r2SCAN+rVV10 predicts that Tl5AmS4 (C2/m, No. 12) has a mean Bader basin volume (Tl) of 31.0 Å³, a mean Bader basin volume (Am) of 20.1 Å³ and a mean Bader basin volume (S) of 27.7 Å³.
r2SCAN+U gives Mn3O4(OH)2 (C2/m, No. 12) a mean Bader basin volume (Mn) of 7.6 Å³, a mean Bader basin volume (O) of 12.1 Å³ and a mean Bader basin volume (H) of 1.6 Å³.
r2SCAN predicts that Ca3U2PuN6 (C2/m, No. 12) has a mean Bader basin volume (Ca) of 12.6 Å³, a mean Bader basin volume (U) of 17.0 Å³, a mean Bader basin volume (Pu) of 18.1 Å³ and a mean Bader basin volume (N) of 15.5 Å³.
r2SCAN gives RuRh2 (I4/mmm, No. 139) a mean Bader basin volume (Ru) of 13.2 Å³ and a mean Bader basin volume (Rh) of 13.9 Å³.